DFT results

a-HfO2 with a surface OH coverage of 6.7 per nm², reaction MoCl5 → MoCl4* + Cl* at a full inhibitor layer of bis(dimethylamino)dimethylsilane (bound by SiMe2(NMe2)2 + H* → SiC4H12N* + C2H7N; 1.7 per nm²), surface cell area 1.19 nm²
functional: r2SCAN+rVV10
remark: an unconfirmed saddle; one patch of a glass that a learned potential made
Bader charge of the reacting Hf atom at the transition state: 2.69 e
Bader charge of the reacting O atom at the transition state: -1.32 e
Bader charge of the reacting Mo atom at the transition state: 2.00 e
Bader charge of the reacting Cl atom at the transition state: -0.46 e

Cu(111) (bare) versus SiOCH, represented by methylated amorphous SiO2 with 2.8 Si–CH3 and 1.4 OH per nm², initial uptake of RuO4 after the inhibitor acetic acid (100 Pa; a layer with a one-molecule gap in each cell wherever it stays, which leaves SiOCH with none), precursor partial pressure 10 Pa
functional: transition-state theory on optB88-vdW//r2SCAN+rVV10 (no better than guessing on published processes)
remark: r2SCAN+rVV10 missed its lab check on sticking probabilities; first steps on ideal surfaces, not a film's selectivity; one patch of a glass that a learned potential made; the limits are for a further step that takes 1 s or no time; the slab may have a lower form; this approach missed its lab check on selectivity; uptake on Cu(111) is rough; uptake on SiOCH may be too low
lower limit of log10 of the uptake rate on Cu(111) over that on SiOCH (250 °C): -0.8
lower limit of log10 of the uptake rate on Cu(111) over that on SiOCH (350 °C): -2.6
upper limit of log10 of the uptake rate on Cu(111) over that on SiOCH (250 °C): 10.5
upper limit of log10 of the uptake rate on Cu(111) over that on SiOCH (350 °C): 9.5

Cu(111)-adsorbed BN(C(CH3)(NCH3))(CH3)
functional: RPBE//rev-vdW-DF2
remark: the same calculation in rev-vdW-DF2 missed its lab check
formation energy (against BH3(g), NH3(g), CH4(g) and H2(g)): 4.78 eV

H/Si(111), coverage 2.6 H nm⁻², adsorbed on the clean 2×2 adatom/rest-atom reconstruction, 1.53 nm² supercell
functional: r2SCAN+rVV10
remark: a rebuilt layer, which a real surface needn't reach
mean Bader charge before the modification (surface Si bonded to 1 H of the added atoms): 0.05 e
mean Bader charge after the modification (surface Si bonded to 1 H of the added atoms): 0.71 e
mean length of the intact back bonds to Si before the modification (surface Si bonded to 1 H of the added atoms): 2.392 Å
mean length of the intact back bonds to Si after the modification (surface Si bonded to 1 H of the added atoms): 2.376 Å

rutile TiO2 in P42/mnm, Ag on Ti's site, net spin 1 μB at charge -2 and 0 μB at charge -3
functional: HISS
remark: depends on the cell's size; this method missed its lab check
transition level above valence band (-2/-3): 2.41 eV
transition level below conduction band (-2/-3): 1.74 eV

monoclinic HfO2(001) between Ti3AlC(001) electrodes, Hf atom (bonded to 5 O at 2.03 to 2.35 Å and 1 Al at 3.03 Å; bonded to the added O; 2.6 Å into the monoclinic HfO2(001) from the electrode's outer plane) at interstitial O (2.1 Å into the monoclinic HfO2(001) from the electrode's outer plane) in a stack
functional: PBEsol ΔSCF on r2SCAN geometries
remark: atoms' shifts narrowly missed their lab check; one small model of the interface; includes a wider rearrangement of the stack; the stack's own moments are left out; without the defect, a final state screened by an electron from the metal, up to 1 eV under the poorly screened one; a final state screened by an electron from the metal, up to 1 eV under the poorly screened one; the frozen core made Hf's shifts 21% too large in test molecules
core-level Hf 4f binding-energy shift (relative to the same atom without the defect): 0.06 eV
initial-state part of the Hf 4f shift (relative to the same atom without the defect): -0.24 eV
final-state (screening) part of the Hf 4f shift (relative to the same atom without the defect): 0.30 eV

Σ17 (223) twin boundary in B20 CoSi
functional: r2SCAN
remark: r2SCAN probably overstates its magnetism; a lower structure may exist
shortest Co-Co distance: 2.41 Å
shortest Co-Si distance: 2.16 Å
shortest Si-Si distance: 2.40 Å

otherwise hydrogen-covered silicon (001)-(2×1) surface with SB steps in the rebonded configuration, reaction Ge2H6(g) → GeH3* + GeH3* (dissociative adsorption) at two neighbouring rebonded atoms at a step's foot (bare Ge and bare Ge), 4.73 nm² supercell
functional: transition-state theory on r2SCAN+rVV10
remark: this method missed its lab check on barriers
log10 of the rate of crossing the barrier in s⁻¹ (from the gas at 1 Torr, per free site, 400 °C): 1.1
log10 of the rate of crossing the barrier in s⁻¹ (from the gas at 1 Torr, per free site, 600 °C): 1.2
log10 of the rate of crossing the barrier in s⁻¹ (from the gas at 1 Torr, per free site, 800 °C): 1.4
log10 of the rate of crossing the barrier in s⁻¹ (from the gas at 1 Torr, per free site, 1000 °C): 1.5
log10 of the rate constant of crossing the barrier in s⁻¹ (from the adsorbed state, 400 °C): 8.4
log10 of the rate constant of crossing the barrier in s⁻¹ (from the adsorbed state, 600 °C): 9.3

isolated neutral C–As atom pair, lowest electronic state found, relative to the separated-atom limit
functional: scalar-relativistic MP2
remark: not checked against measurements
interaction energy (1.5 Å apart): -2.962 eV

the gas-phase dissociative electron attachment e⁻ + Mo(NtBu)Cl2 → MoCl2⁻ + NtBu
functional: PBE0-D3(BJ)//ωB97X-D3(BJ)
remark: not checked against measurements
thermochemical threshold energy at 0 K: 2.40 eV

clean RuAl(110), surface Ru atom (bonded to 6 Al and 4 Ru, and to N of the adsorbate; 0.1 Å above the adsorbate-free surface's top heavy atom) beside reacted Sn(NMe2)4 (split into C6H18N3Sn (on Al and Ru) and C2H6N (on Al and Ru)), at a coverage of 1.00/nm²
functional: r2SCAN ΔSCF on r2SCAN+rVV10 geometries
remark: its lab check passed, but had no case like this; its calibration, in a metal, may not carry over; other products may be lower
core-level Ru 3d5/2 binding energy (from the Fermi level, calibrated to one measured line): 278.73 eV

cubic nickel monoaluminide in Pm-3m, free-standing (110) nanofilm (thickness 1.21 nm), 6 layers of atoms, upper face decorated with ordered hydrogen adatoms (8.6 nm⁻²), J ∥ [1-10], T = 300 K
functional: PBEsol on rescaled r2SCAN geometries
remark: not checked against measurements
ballistic conductance per width (Fermi level shifted by -0.2 eV): 10.1 G₀/nm
ballistic conductance per width (Fermi level shifted by -0.1 eV): 10.8 G₀/nm
ballistic conductance per width (Fermi level shifted by +0.1 eV): 11.8 G₀/nm
ballistic conductance per width (Fermi level shifted by +0.2 eV): 11.8 G₀/nm

di-sec-butylamine adsorbed on hydroxylated α-Al2O3(0001), with 15.3 bridging OH per nm², coverage 0.73 per nm², intact
functional: r2SCAN+rVV10
remark: not checked against measurements
adsorption energy (negative if bound): -0.93 eV

4H-silicon carbide, substitutional In impurity at the Si site, 4H polytype, charge 0, spin 1/2, on the hexagonal site of Si, about C1 symmetry, nucleus: Si with 4 C at 1.86 to 1.89 Å, 5.01 Å from the atom with the most spin
functional: HSE06
remark: rough, as it's sensitive to the k-mesh; the isotropic part lacks core polarization
isotropic ²⁹Si hyperfine coupling a: 19.5 MHz
axial ²⁹Si hyperfine coupling b (A∥ = a + 2b): -2.83 MHz

ferroelectric orthorhombic zirconia, substitutional W impurity at the Zr site, each chemical potential set to the energy per atom of the pure element
functional: HSE06
remark: a hybrid suits this metal reservoir poorly; not checked against measurements
formation energy with Fermi level at valence band top (charge -3): 20.71 eV
formation energy with Fermi level at valence band top (charge -4): 26.08 eV

Ga dangling bond with two As and one O back-bond near the Al2O3/cation-terminated In0.5Ga0.5As(001) interface, 0.5 Å into the In0.5Ga0.5As from interface 2, the lower cation-terminated (001) face of In0.5Ga0.5As against Al2O3, total charge 0, reaction: Ga• + NH3 → Ga-NH2 + H
functional: r2SCAN
remark: one path at one site in one model; the released atom ends up bonded, not free; not checked against measurements
energy of the initial state relative to the neutral dangling bond alone and NH3 in the gas: -0.87 eV

Cu2O(100) with 5.6 bridging OH per 100 Å² (model for the native oxide on copper), reaction C4H10O3P* + H2O → BuPO3H2 + OH* at a full inhibitor layer of butylphosphonic acid (bound by BuPO3H2 + OH* → PC4H10O3* + H2O; 5.6 per nm²), surface cell area 1.43 nm²
functional: r2SCAN+rVV10
H-O distance at the transition state (a bond that the reaction forms): 1.41 Å
O-Cu distance at the transition state (a bond that the reaction forms): 2.17 Å
O-H distance at the transition state (a bond that the reaction breaks): 1.03 Å
O-Cu distance at the transition state (a bond that the reaction breaks, shortest of 3): 2.16 Å
O-Cu distance at the transition state (a bond that the reaction breaks, longest of 3): 3.18 Å
lower bound on the transition state's imaginary frequency: 98 cm-1

diamond-cubic germanium, Ta at an interstitial site, under the most favourable growth conditions for the dopant, Δμ_Ta = -0.67 eV relative to the elemental phase
functional: r2SCAN with HSE06 band edges
remark: an unsure finite-size correction; a lower state may be missing; not checked against measurements
formation energy with Fermi level at valence band top (charge +3): 4.47 eV
formation energy with Fermi level at valence band top (charge +2): 4.34 eV
formation energy with Fermi level at valence band top (charge +1): 4.51 eV
formation energy with Fermi level at valence band top (charge 0): 5.03 eV
formation energy with Fermi level at valence band top (charge -1): 6.79 eV
formation energy with Fermi level at valence band top (charge -2): 7.28 eV

CH(O)CHCHCHCHCH ring adsorbed on Ir(211)
functional: rev-vdW-DF2
net Bader charge on the adsorbate: -0.44 e
work function change on adsorption (one adsorbate per 1.09 nm²): -0.92 eV
highest harmonic wavenumber of the adsorbate: 3087 cm-1

ClF3/Ru(0001), clean surface, coverage 0.99 per nm², reacted: split into Cl (on Ru) and 3 × F (on Ru), 3 Cl-F bonds opened
functional: r2SCAN+rVV10
nonlocal dispersion term of the adsorption energy: -0.41 eV

gas-phase reaction CH3CH2SH + Si(NH2)4 → NH3 + Si(NH2)3(SCH2CH3), second reactant: a molecular model of an amino group; surface modeled: silicon nitride
functional: transition-state theory with Eckart tunneling on ωB97M-V//ωB97X-D3(BJ)
remark: not checked against measurements; part of the path wasn't followed, so the barrier may be higher
log10 of the reaction probability per collision (100 °C, high-pressure limit): -17.0
log10 of the reaction probability per collision (200 °C, high-pressure limit): -14.6
log10 of the reaction probability per collision (300 °C, high-pressure limit): -13.1
log10 of the reaction probability per collision (400 °C, high-pressure limit): -12.0

NH3 on F-functionalized α-cristobalite SiO2(101) (4.9 F per nm²), adsorbed without dissociation, 0.61/nm²
functional: r2SCAN+rVV10
net Bader charge on the adsorbate: 0.02 e
vacuum level shift on adsorption: -0.31 eV

bare W(110) surface, Cl atom (in Cl3W; bonded to W) of reacted WCl5 (split into Cl3W (on W) and 2 × Cl (on W)), at a coverage of 0.88/nm²
functional: r2SCAN ΔSCF on r2SCAN+rVV10 geometries
remark: its lab check passed, but had no case like this; other products may be lower
core-level Cl 2p3/2 binding energy (from the Fermi level, calibrated to one measured line): 197.82 eV

vacant Si site in freestanding monolayer MoSi2N4
functional: r2SCAN+rVV10+SOC
remark: such values missed their lab check
transition level above valence band (0/-1): 0.17 eV
transition level below conduction band (0/-1): 1.73 eV
transition level relative to the vacuum level (0/-1): -5.30 eV